Calculated properties

[HSE06 on r²SCAN geometries] amorphous indium zinc oxide with an atomic In:Zn ratio of 1:5, Zn atom (bonded to 4 O at 1.94 to 2.04 Å), sample 4, generated by quenching, no defect introduced (remark: such values missed their lab check; a learned potential made the glass): nuclear quadrupole coupling constant C_Q of ⁶⁷Zn = -8.9 MHz
[DFT (r2SCAN)] amorphous In-Ga-Zn oxide (In:Ga:Zn = 1:1:2), Zn atom (bonded to 4 O; to 5 O without the defect; 2.57 Å from the defect) at an O vacancy (charge 0; the missing O was bonded to 2 In and 2 Zn; nearest metals Zn at 1.6 Å, In at 1.9 Å, In at 2.4 Å, Zn at 2.6 Å and Ga at 3.3 Å) (remark: such values missed their lab check; a learned potential made the glass): nuclear quadrupole coupling constant C_Q of ⁶⁷Zn = 17.8 MHz, asymmetry parameter of the nuclear quadrupole interaction = 0.75
[HSE06 on r²SCAN geometries] amorphous In-Zn oxide (In:Zn = 1:1), Zn atom (bonded to 4 O; 3.77 Å from the defect) at an O vacancy (charge 0; the missing O was bonded to 3 In; nearest metals In at 2.0 Å, In at 2.3 Å, In at 2.6 Å, Zn at 3.2 Å and Zn at 3.3 Å) (remark: such values missed their lab check; a learned potential made the glass; it may ionize in a larger cell): nuclear quadrupole coupling constant C_Q of ⁶⁷Zn = 20.8 MHz
[DFT (r2SCAN)] In-Ga-Zn oxide (amorphous, 3:1:1 metal atomic ratio), Zn atom (bonded to 4 O; 3.75 Å from the defect) at interstitial H (charge -1; as H on metal; nearest metals In at 1.8 Å, In at 2.0 Å, Ga at 3.2 Å, Zn at 3.3 Å and Ga at 3.5 Å) (remark: such values missed their lab check; a learned potential made the glass; usually not the lowest form at this charge): nuclear quadrupole coupling constant C_Q of ⁶⁷Zn = 29.3 MHz, asymmetry parameter of the nuclear quadrupole interaction = 0.74
[LAK on r²SCAN geometries] amorphous In-Ga-Zn oxide (In:Ga:Zn = 1:3:6), Zn atom (with a share of the trapped electrons; neighbours O at 1.96, 2.02 and 2.03 Å; nearest metal Zn at 2.51 Å; 2.81 Å from the defect) at interstitial H (charge -1; as a hydroxyl; nearest metals Zn at 2.3 Å, Zn at 2.3 Å, Zn at 2.6 Å, Zn at 2.7 Å and In at 2.8 Å) (remark: such values missed their lab check; a learned potential made the glass; metals trap two of the electrons, and in HSE06 such forms are almost never as stable as charge +1): nuclear quadrupole coupling constant C_Q of ⁶⁷Zn = -8.0 MHz, asymmetry parameter of the nuclear quadrupole interaction = 0.78
[HSE06 on r²SCAN geometries] In-Ga-Zn oxide (amorphous, 2:1:3 metal atomic ratio), Zn atom (bonded to 4 O and 1 H; to 5 O without the defect; 2.15 Å from the defect) at an O vacancy holding one H (charge -1; as H on metal; the missing O was bonded to 1 In and 3 Zn; nearest metals Zn at 2.0 Å, Zn at 2.2 Å, In at 2.2 Å, Zn at 2.4 Å and Zn at 3.2 Å) (remark: such values missed their lab check; a learned potential made the glass; it may ionize in a larger cell; metals trap two of the electrons, and in HSE06 such forms are almost never as stable as charge +1): nuclear quadrupole coupling constant C_Q of ⁶⁷Zn = -25.9 MHz
[DFT (r2SCAN)] amorphous indium zinc oxide with an atomic In:Zn ratio of 1:3, Zn atom (bonded to 4 O; 3.65 Å from the defect) at interstitial H (charge -1; as H on metal; nearest metals Zn at 1.6 Å, In at 1.9 Å, Zn at 2.7 Å, Zn at 3.0 Å and Zn at 3.1 Å) (remark: such values missed their lab check; a learned potential made the glass; usually not the lowest form at this charge): nuclear quadrupole coupling constant C_Q of ⁶⁷Zn = -16.3 MHz, asymmetry parameter of the nuclear quadrupole interaction = 0.82
[LAK on r²SCAN geometries] amorphous gallium zinc oxide with an atomic Ga:Zn ratio of 1:1, Zn atom (bonded to 4 O; 3.57 Å from the defect) at an O vacancy (charge +2; the missing O was bonded to 2 Ga and 2 Zn; nearest metals Ga at 1.9 Å, Zn at 2.2 Å, Zn at 2.3 Å, Ga at 3.3 Å and Zn at 3.6 Å) (remark: such values missed their lab check; a learned potential made the glass; includes a lasting rearrangement of the glass): nuclear quadrupole coupling constant C_Q of ⁶⁷Zn = 35.2 MHz